{"formula": "Co grain-boundary diffusion in fcc Rh along the Σ5 (310)[001] symmetric tilt boundary", "xc": "DFT-PBEsol", "remark": "the same calculation in r2SCAN missed its lab check", "E_m of the substitutional Co–Rh vacancy pair along [001] [eV]": 0.97, "E_m of the substitutional Co–Rh vacancy pair along [1-30] [eV]": 1.11}